Computed values

Task: estimate the vdW-DF2 result for neutral H at an interstitial site in Ta2V2CN3 [P3m1, trigonal] (32 atoms per supercell).
Answer: near-Fermi-level density of states (DOS, window half-width ≈ 0.4 eV) 0.653 states/eV per atom